Calculated properties

Crystal	Space group	Case	Method	Remark	E_vac − E_F [eV]
rhombohedral BaSrMgPd(112̄0) surface	R3m	slab thickness = 11.4 Å	TASK	-	2.31
VTe3	P21/m	sheet, 1 layer	optPBE-vdW	-	4.88
layered perovskite distrontium ruthenate(100) surface	I4/mmm	slab thickness = 5.7 Å	GGA-PBEsol	-	3.38
orthorhombic Mg₈AuAl₂(001) surface	Immm	slab thickness = 21.4 Å	BEEF-vdW	-	4.05
monoclinic TiAl₅(100) surface	C2/m	slab thickness = 11.7 Å	HSE	-	4.00
rhombohedral BaSrPtZn(112̄0) surface	R3m	slab thickness = 8.9 Å	r2SCAN+SOC	-	2.64
Hf4ZrC5	I4/m	(110) surface, 20.7 Å film	GGA-PBEsol	-	3.82
LaAgCu	-	(110)-oriented slab, slab thickness of about 8 Å, surface indexed in the ordered cell	HISS	-	2.41
Ca2AlF8	C2/m	(100) surface, 4.4 Å film	r²SCAN	-	7.09
monoclinic Cu₄Al(001) surface	P2₁/m	slab thickness = 12.7 Å	GGA-PBEsol	-	4.62
Ta2MoS5Se	-	sheet	rev-vdW-DF2	doubtful	5.99
cubic ZrRhCuIn(110) surface	F4̄3m	slab thickness = 6.8 Å	r2SCAN+D3(BJ)	-	4.05
hexagonal Ta₂NiAl₃(101̄0) surface	P6₃/mmc	slab thickness = 8.8 Å	LDA	-	4.07
monoclinic Mg₃ZnAl(110) surface	C2/m	slab thickness = 16.7 Å	r2SCAN-L	-	3.77
orthorhombic ErSCl	Pmmn	nanosheet, 2L	rVV10	doubtful: the run may have ended in a false, metastable or unconverged electronic or spin state	6.69
tetragonal HfTiCu(110) surface	P4/nmm	slab thickness = 8.6 Å	HISS	-	4.15
Zr3S5Te	-	Sb substituting for S (site 1 of 2) in a sheet, 1 in 20	mTASK	-	5.86
ScS	P63/mmc	(11-20) surface, 3.6 Å film	BEEF-vdW	-	3.95
tetragonal LaIrGe₂Si(100) surface	I4mm	slab thickness = 8.8 Å	r²SCAN	-	4.21
tetragonal Pt₃Cu₄(001) surface	I4/mmm	slab thickness = 12.1 Å	HSEsol	-	5.82
Ru₃PtGeSi₃	-	(110)-oriented slab, ca. 11 Å thick, outermost silicon exchanged for vanadium	r²SCAN	doubtful	4.79
Fe7GaAl4	P-3m1	(10-10) surface, 3.5 Å film	HSE	-	4.19
tetragonal LaGa₃Al(100) surface	I4mm	slab thickness = 11.2 Å	LDA	-	3.98
trigonal La₂Ag₂SiSn(112̄0) surface	P3m1	slab thickness = 9.3 Å	r²SCAN	-	3.41